First-principles data

r2SCAN+rVV10 predicts that ZnCN2 (R-3m, rhombohedral) has a mass per unit volume of 4.18 g/cm^3, an energy above the lowest-energy combination of other phases of 29 meV atom⁻¹ and a cohesive energy per atom of 4.88 eV atom⁻¹.